Calculated properties

O₂Si in I4/mmm, tetragonal, at 9 GPa | DFT-PBEsol | lattice constant a 8.732 Å | lattice constant c 5.214 Å | density 2.007 g/cm³ | mean distance to the nearest neighbour 1.581 Å | shortest distance from O to its first shell of neighbours 1.578 Å | longest distance from O to its first shell of neighbours 1.588 Å; vs expt.: O2Si (phase not stated) at ambient pressure: density 2.65 g/cm³ (crystalline)